Simulation summary

Q: What does PBE give for the Pd-Fe compound PdFe3 (C2/m) (remark: not the ground state)?
A: The Pd-site bond length averaged over the 12 nearest neighbours is 2.656 Å.

Task: estimate the PBE result for MnFe2Pd3 (P2/m).
Answer: Pd-site bond length averaged over the 12 nearest neighbours 2.725 Å